Simulation summary

WCrO$_6$ (space group P4/mmm) was studied in PBEsol, where its calculated energy band gap equals 0.00 eV.
Mo$_4$Se$_5$S$_3$ (space group Cm) (+1% uniaxial strain along [010], other dimensions held) was studied in LDA, where its calculated energy band gap equals 0.80 eV.
MgSiO$_3$ (magnesium metasilicate) (space group Pbcn) was studied in PBE, where its calculated energy band gap equals 4.88 eV. When MgSiO3 (enstatite, Pbca) is measured, the band gap is 8.8 eV (300 K, normal-incidence specular reflectance).
CdCu$_3$O$_4$ (space group Pm) (+2.4% biaxial strain in the (001) plane) was studied in r2SCAN, where its calculated energy band gap equals 0.00 eV.
Within HSE06@PBE, Ga$_2$AlPAs$_2$ (space group Imm2) is found to have a calculated energy band gap of 1.83 eV.
A sheet of VBr3 (+0.5% biaxial strain in its plane) was studied in LAK, where its calculated energy band gap equals 0.57 eV.
Al$_3$NPSb (space group P3m1) (+3% uniaxial strain along [11-20], other dimensions held) was studied in TPSS, where its calculated energy band gap equals 0.00 eV.
Ga3N2Sb (space group P3m1) (+0.75% biaxial strain in the (0001) plane) was studied in rev-vdW-DF2, where its calculated energy band gap equals 0.00 eV.